DFT results

Within rMS-RPBEl, A15 V₃Ge (shear strain of +3.6% between the [110] and [001] directions) is found to have a computed band-gap energy of 0.00 eV. Experiment gives unstrained V3Ge (A15, Pm-3n) a band gap of 0 eV (a metal, no gap).

Sn₂ZrPbO₆ (P4mm) (under 5 GPa) was studied in HSE12, where its computed band-gap energy equals 3.03 eV.

C₁₀H₄N₂S₂ (P1̄) (under biaxial strain of -0.5% in the (010) plane) was studied in rVV10, where its computed band-gap energy equals 1.59 eV.

Within LDA, Sc₄TiSe₃ (Cmmm) (remark: not the ground state) is found to have a computed band-gap energy of 0.00 eV.

LuGa2Al2 (I4/mmm) was studied in revTPSS, where its computed band-gap energy equals 0.00 eV.

Pb₃MgHg₂Te₆ (Cmmm) (under 4 GPa) was studied in HSE, where its computed band-gap energy equals 0.00 eV.

C₆H₉N₃S₂ (P2₁) was studied in HSE06+D3(BJ), where its computed band-gap energy equals 2.77 eV.

B2 RhAl (Pm3̄m) (under biaxial strain of +2% in the (110) plane) was studied in HSEsol, where its computed band-gap energy equals 0.00 eV.